formula  space group  case  experimental value  functional  result
SrIn2O4  I4/mmm  -  -  SCAN  hole effective mass mh* harmonically averaged over directions 1.653 m_0
SnPt3S8  C2/m  -  -  GFN1-xTB (tight binding)  hole effective mass mh* harmonically averaged over directions 0.995 m_0
4H-SiC  P6_3mc  +3.6% [1-100]/[0001] shear strain  unstrained SiC (4H, P63mc): hole mass 1 m_e (300 K)  GFN1-xTB (tight binding)  hole effective mass mh* harmonically averaged over directions 0.992 m_0; E_strain 5.205 meV per atom; σ_shear 4.093 GPa
ordered W0.25Mo0.75S1.5Se0.5  Imm2  -  -  r²SCAN+rVV10  hole effective mass mh* harmonically averaged over directions 0.780 m_0